Simulation summary

Q: What does PBEsol+SOC give for AlRuMnTi (space group F-43m)?
A: The net magnetization is 0.5 μB per atom.

Q: What does DFT-HSE06 give for the (100) face of Fe2YGe2 (space group I4/mmm) (film thickness 3.9 Å)?
A: The net magnetization is 1.0 μB per atom.

Q: What does DFT (LDA) give for the (100) face of AgPd6Fe2 (space group C2/m) (film thickness 8.1 Å)?
A: The net magnetization is 0.9 μB per atom.

Q: What does DFT-r2SCAN give for the (001) face of calcium ruthenium trioxide (space group Pnma) (film thickness 5.3 Å)?
A: The net magnetization is 0.4 μB per atom.